Calculated properties

amorphous gallium zinc oxide with an atomic Ga:Zn ratio of 1:5, H atom (of a hydroxyl; nearest O at 0.975 and 2.38 Å; its O has Zn at 2.00 Å (which has 4 O), Zn at 2.01 Å (4 O), Zn at 2.04 Å (4 O)) at interstitial H (charge -1; as a hydroxyl; nearest metals Zn at 2.2 Å, Zn at 2.4 Å, Zn at 2.4 Å, Zn at 2.4 Å and Zn at 2.8 Å)
functional: DFT-r2SCAN
remark: such values missed their lab check, which had only other elements; a learned potential made the glass; it may ionize in a larger cell; metals trap two of the electrons, and in HSE06 such forms are almost never as stable as charge +1; includes a lasting rearrangement of the glass
quadrupole coupling C_Q of ²H: 0.272 MHz
field-gradient asymmetry η: 0.04

am-Ga2O3, H atom (of a hydroxyl; nearest O at 0.966 and 2.57 Å; its O has Ga at 1.96 Å (which has 5 O), Ga at 1.97 Å (6 O), Ga at 2.33 Å (5 O)) at interstitial H (charge -1; as a hydroxyl; nearest metals Ga at 2.5 Å, Ga at 2.6 Å, Ga at 2.9 Å, Ga at 3.2 Å and Ga at 3.2 Å)
functional: DFT-r2SCAN
remark: such values missed their lab check, which had only other elements; a learned potential made the glass; it may ionize in a larger cell; metals trap two of the electrons
quadrupole coupling C_Q of ²H: 0.295 MHz
field-gradient asymmetry η: 0.05

amorphous indium gallium oxide with an atomic In:Ga ratio of 1:5, H atom (of a hydroxyl; nearest O at 0.979 and 1.74 Å; its O has Ga at 1.93 Å (which has 4 O), In at 2.16 Å (6 O)) at interstitial H (charge -1; as a hydroxyl; nearest metals In at 2.5 Å, Ga at 2.6 Å, Ga at 2.6 Å, In at 3.0 Å and Ga at 3.2 Å)
functional: HSE06 on r²SCAN geometries
remark: such values missed their lab check, which had only other elements; a learned potential made the glass; metals trap two of the electrons, and in HSE06 such forms are almost never as stable as charge +1
quadrupole coupling C_Q of ²H: 0.246 MHz
field-gradient asymmetry η: 0.08

a-InGaZnO (In:Ga:Zn = 2:3:1), H atom (of a hydroxyl; nearest O at 0.967 and 2.56 Å; its O has Zn at 2.01 Å (which has 5 O), Ga at 2.16 Å (5 O), In at 2.31 Å (5 O)) at interstitial H (charge -1; as a hydroxyl; nearest metals Zn at 2.4 Å, In at 2.5 Å, In at 2.5 Å, Ga at 2.7 Å and Ga at 2.7 Å)
functional: HSE06 on r²SCAN geometries
remark: such values missed their lab check, which had only other elements; a learned potential made the glass; metals trap two of the electrons, and in HSE06 such forms are almost never as stable as charge +1
quadrupole coupling C_Q of ²H: 0.293 MHz
field-gradient asymmetry η: 0.02

amorphous indium gallium oxide with an atomic In:Ga ratio of 1:1, H atom (of a hydroxyl; nearest O at 0.996 and 1.60 Å; its O has Ga at 1.87 Å (which has 4 O), In at 2.16 Å (5 O)) at interstitial H (charge +1; as a hydroxyl; nearest metals Ga at 2.3 Å, Ga at 2.5 Å, In at 2.7 Å, In at 2.8 Å and Ga at 3.3 Å)
functional: HSE06 on r²SCAN geometries
remark: such values missed their lab check, which had only other elements; a learned potential made the glass; includes a lasting rearrangement of the glass
quadrupole coupling C_Q of ²H: 0.199 MHz
field-gradient asymmetry η: 0.10

amorphous gallium zinc oxide with an atomic Ga:Zn ratio of 5:1, H atom (neighbours Ga at 1.62 Å (which has 3 O), Zn at 1.79 Å (3 O); nearest O at 2.56 and 2.64 Å) at an O vacancy with one H 2.2 Å away (charge -1; as H on metal; the missing O was bonded to 2 Ga and 1 Zn; the metals nearest to the vacant site are Ga at 1.6 Å, Ga at 1.7 Å, Zn at 2.4 Å, Ga at 3.0 Å and Ga at 3.1 Å)
functional: HSE06 on r²SCAN geometries
remark: such values missed their lab check, which had only other elements; a learned potential made the glass; metals trap two of the electrons
quadrupole coupling C_Q of ²H: 0.086 MHz
field-gradient asymmetry η: 0.11

a-InGaZnO (In:Ga:Zn = 4:1:1), H atom (of a hydroxyl; nearest O at 0.986 and 1.74 Å; its O has Ga at 2.12 Å (which has 5 O), In at 2.19 Å (6 O), In at 2.29 Å (6 O)) at interstitial H (charge +1; as a hydroxyl; nearest metals Ga at 2.7 Å, Ga at 2.7 Å, In at 2.8 Å, In at 2.8 Å and In at 3.0 Å)
functional: DFT-r2SCAN
remark: such values missed their lab check, which had only other elements; a learned potential made the glass
quadrupole coupling C_Q of ²H: 0.229 MHz
field-gradient asymmetry η: 0.03

amorphous indium zinc oxide with an atomic In:Zn ratio of 1:1, H atom (neighbours Zn at 1.62 Å (which has 3 O), Zn at 1.85 Å (4 O); nearest O at 2.73 and 2.84 Å) at an O vacancy holding one H (charge -1; as H on metal; the missing O was bonded to 1 In and 2 Zn; nearest metals Zn at 1.7 Å, Zn at 1.9 Å, In at 2.1 Å, Zn at 3.3 Å and Zn at 3.5 Å)
functional: LAK on r²SCAN geometries
remark: such values missed their lab check, which had only other elements; a learned potential made the glass; it may ionize in a larger cell; metals trap two of the electrons, and in HSE06 such forms are almost never as stable as charge +1
quadrupole coupling C_Q of ²H: 0.064 MHz
field-gradient asymmetry η: 0.18

a-InGaZnO (In:Ga:Zn = 1:4:1), H atom (neighbours Ga at 1.63 Å (which has 3 O), Ga at 1.82 Å (4 O); nearest O at 2.50 and 2.70 Å) at an O vacancy holding one H (charge +1; as H on metal; the missing O was bonded to 3 Ga and 1 Zn; nearest metals Ga at 1.8 Å, Ga at 2.0 Å, Ga at 2.4 Å, Zn at 2.6 Å and Ga at 3.6 Å)
functional: HSE06 on r²SCAN geometries
remark: such values missed their lab check, which had only other elements; a learned potential made the glass
quadrupole coupling C_Q of ²H: 0.088 MHz
field-gradient asymmetry η: 0.20

InGaZnO4 quenched into the amorphous state at 270 K ps⁻¹, H atom (of a hydroxyl; nearest O at 1.005 and 1.62 Å; its O has Zn at 2.04 Å (which has 4 O), In at 2.15 Å (5 O), In at 2.28 Å (4 O)) at interstitial H (charge -1; as a hydroxyl; nearest metals In at 2.4 Å, In at 2.6 Å, Zn at 2.6 Å, Zn at 2.8 Å and Ga at 2.9 Å)
functional: LAK on r²SCAN geometries
remark: such values missed their lab check, which had only other elements; a learned potential made the glass; it may ionize in a larger cell; metals trap two of the electrons, and in HSE06 such forms are almost never as stable as charge +1; includes a lasting rearrangement of the glass
quadrupole coupling C_Q of ²H: 0.179 MHz
field-gradient asymmetry η: 0.09

amorphous In-Ga-Zn oxide (In:Ga:Zn = 4:2:3), H atom (neighbours Ga at 1.56 Å (which has 2 O); nearest O at 2.44 and 2.53 Å) at an O vacancy holding two H (charge 0; as two H on metals; the missing O was bonded to 1 In, 1 Ga and 2 Zn; nearest metals Ga at 1.6 Å, Zn at 1.9 Å, In at 2.5 Å, Zn at 2.7 Å and Zn at 3.4 Å)
functional: LAK on r²SCAN geometries
remark: such values missed their lab check, which had only other elements; a learned potential made the glass
quadrupole coupling C_Q of ²H: 0.081 MHz
field-gradient asymmetry η: 0.09

amorphous indium zinc oxide with an atomic In:Zn ratio of 5:1, H atom (neighbours In at 1.82 Å (which has 5 O), In at 1.90 Å (5 O); nearest O at 2.50 and 2.66 Å) at interstitial H (charge -1; as H on metal; nearest metals In at 1.8 Å, In at 1.9 Å, Zn at 2.2 Å, Zn at 3.5 Å and In at 3.5 Å)
functional: HSE06 on r²SCAN geometries
remark: such values missed their lab check, which had only other elements; a learned potential made the glass; usually not the lowest form at this charge
quadrupole coupling C_Q of ²H: 0.066 MHz
field-gradient asymmetry η: 0.27

a-InGaZnO (In:Ga:Zn = 1:2:1), H atom (of a hydroxyl; nearest O at 0.971 and 2.40 Å; its O has In at 2.17 Å (which has 5 O), In at 2.26 Å (6 O), Zn at 2.26 Å (5 O)) at interstitial H (charge +1; as a hydroxyl; nearest metals In at 2.6 Å, Zn at 2.7 Å, In at 2.8 Å, Zn at 2.9 Å and In at 3.0 Å)
functional: HSE06 on r²SCAN geometries
remark: such values missed their lab check, which had only other elements; a learned potential made the glass
quadrupole coupling C_Q of ²H: 0.286 MHz
field-gradient asymmetry η: 0.04

a-InGaZnO (In:Ga:Zn = 1:3:6), H atom (of a hydroxyl; nearest O at 0.975 and 2.40 Å; its O has Ga at 1.93 Å (which has 4 O), Ga at 1.98 Å (4 O)) at interstitial H (charge +1; as a hydroxyl; nearest metals Ga at 2.4 Å, Ga at 2.5 Å, Zn at 2.8 Å, In at 3.4 Å and Zn at 3.5 Å)
functional: HSE06 on r²SCAN geometries
remark: such values missed their lab check, which had only other elements; a learned potential made the glass
quadrupole coupling C_Q of ²H: 0.271 MHz
field-gradient asymmetry η: 0.09

a-InGaZnO (In:Ga:Zn = 10:1:1), H atom (of a hydroxyl; nearest O at 0.989 and 1.79 Å; its O has In at 2.14 Å (which has 6 O), In at 2.25 Å (6 O), In at 2.30 Å (6 O)) at interstitial H (charge +1; as a hydroxyl; nearest metals In at 2.4 Å, In at 2.6 Å, In at 2.7 Å, In at 2.8 Å and In at 3.1 Å)
functional: DFT-r2SCAN
remark: such values missed their lab check, which had only other elements; a learned potential made the glass
quadrupole coupling C_Q of ²H: 0.225 MHz
field-gradient asymmetry η: 0.06

am-In2O3, H atom (neighbours In at 1.91 Å (which has 6 O), In at 1.98 Å (5 O); nearest O at 2.51 and 2.57 Å) at interstitial H (charge -1; as H on metal; nearest metals In at 1.9 Å, In at 2.0 Å, In at 2.8 Å, In at 3.3 Å and In at 3.6 Å)
functional: LAK on r²SCAN geometries
remark: such values missed their lab check, which had only other elements; a learned potential made the glass; usually not the lowest form at this charge
quadrupole coupling C_Q of ²H: 0.039 MHz
field-gradient asymmetry η: 0.63